| formula | space group | system | theory | result |
|---|---|---|---|---|
| TaNbW₂ | Pmmm | - | vdW-DF-cx | density of states within about 0.2 eV of the Fermi level 0.687 states/eV per atom; mean Fermi velocity 6.844 10⁵ m/s |
| Fe₆Co | R3̄m | pressure: 1.5 GPa | PBEsol | density of states within about 0.2 eV of the Fermi level 0.850 states/eV per atom; spin polarisation near the Fermi level 35.95 %; largest spin moment on one atom 2.478 μB |
| AlBN₂ | P2₁/m | - | r²SCAN+D3(BJ) | density of states within about 0.2 eV of the Fermi level 0.166 states/eV per atom |
| ZrIrSn | P6̄2m | - | MN15-L | density of states within about 0.2 eV of the Fermi level 0.191 states/eV per atom |
| W₂ReS₄Te₂ | P3m1 | - | LDA | density of states within about 0.2 eV of the Fermi level 0.235 states/eV per atom |
| Nb₂CrMn | Fm3̄m | - | r2SCAN | density of states within about 0.2 eV of the Fermi level 0.821 states/eV per atom; mean Fermi velocity 3.983 10⁵ m/s; shear modulus (Hill average) 85.82 GPa; Young's modulus (Hill average) 228.2 GPa; elastic constant C11 413.2 GPa; elastic constant C12 127.8 GPa |
| Ti3In5 | Pmmm | - | LDA | density of states within about 0.2 eV of the Fermi level 0.624 states/eV per atom |
| CrZr₂NbN₄ | I4̄m2 | - | PBEsol | density of states within about 0.2 eV of the Fermi level 0.417 states/eV per atom; spin polarisation near the Fermi level 19.78 %; largest spin moment on one atom 2.679 μB |
| simple cubic P | - | pressure: 10 GPa | LDA | density of states within about 0.2 eV of the Fermi level 0.288 states/eV per atom; mean Fermi velocity 16.25 10⁵ m/s |
| TiNi₆Al | Pmm2 | lattice parameters set to TiCu₆Al values | r2SCAN | density of states within about 0.2 eV of the Fermi level 0.978 states/eV per atom |
| PtPdNi₂SiGe₃ | Pm | uniaxial strain ∥ [001]: -2.4% | PBEsol | density of states within about 0.2 eV of the Fermi level 0.301 states/eV per atom; energy relative to the unstrained cell 3.522 meV/atom; uniaxial stress, positive in tension -3.215 GPa |
| TiCoGe | P6̄2m | - | LDA | density of states within about 0.2 eV of the Fermi level 0.828 states/eV per atom; largest spin moment on one atom 0.000 μB |
| ScMnPb | P4/nmm | on the lattice of ScMnGe | HSE06 | density of states within about 0.2 eV of the Fermi level 0.352 states/eV per atom; spin polarisation near the Fermi level -64.80 %; largest spin moment on one atom 3.854 μB |
| Ta4AlW5 | P4/mmm | +2.4% biaxial strain in the (100) plane | LDA | density of states within about 0.2 eV of the Fermi level 0.750 states/eV per atom |
| MoPSb | Cmc2₁ | (100) in-plane biaxial strain of -2.4% | LDA | density of states within about 0.2 eV of the Fermi level 0.263 states/eV per atom |
| Ta₅C₃As₂ | R3̄m | lattice parameters set to Ta₅C₃P₂ values | HSE06 | density of states within about 0.2 eV of the Fermi level 0.264 states/eV per atom |
| TaPt6Sn | P4/mmm | -3% biaxial strain in the (001) plane | PBEsol | density of states within about 0.2 eV of the Fermi level 0.599 states/eV per atom; energy relative to the unstrained cell 34.07 meV/atom; mean in-plane stress, positive in tension -12.24 GPa |
| Cr₂C | Pnnm | - | r2SCAN | density of states within about 0.2 eV of the Fermi level 0.882 states/eV per atom |
| CrCo₂Ge | P4/mmm | (110) in-plane biaxial strain of +0.8% | r2SCAN | density of states within about 0.2 eV of the Fermi level 0.406 states/eV per atom; mean Fermi velocity 2.975 10⁵ m/s; spin polarisation near the Fermi level 77.50 %; largest spin moment on one atom 2.314 μB; energy relative to the unstrained cell 1.253 meV/atom; mean in-plane stress, positive in tension 2.264 GPa |
| CaGa₂Bi₂ | P6₃/mmc | - | r2SCAN | density of states within about 0.2 eV of the Fermi level 0.037 states/eV per atom; shear modulus (Hill average) 25.75 GPa; Young's modulus (Hill average) 64.03 GPa; elastic constant C11 79.69 GPa; elastic constant C12 26.55 GPa; elastic constant C13 23.51 GPa |
| TiV₄Nb | F4̄3m | - | HSE06 | density of states within about 0.2 eV of the Fermi level 1.587 states/eV per atom |
| Pd₅CuSn₄ | P4/mmm | - | PBEsol | density of states within about 0.2 eV of the Fermi level 0.425 states/eV per atom |
| Ir₂CoAl₄ | P4/mmm | lattice parameters set to Cu₂CoAl₄ values | r2SCAN | density of states within about 0.2 eV of the Fermi level 0.321 states/eV per atom; spin polarisation near the Fermi level 38.94 %; shear modulus (Hill average) 78.26 GPa; Young's modulus (Hill average) 210.1 GPa; elastic constant C11 356.0 GPa; elastic constant C12 107.5 GPa |
| KAgCl₃ | R3̄c | initial symmetry R3̄c | SCAN+rVV10 | density of states within about 0.2 eV of the Fermi level 0.259 states/eV per atom |